Calculated properties

According to HSE, YSBr (space group #59) has a calculated least direct gap of 3.86 eV.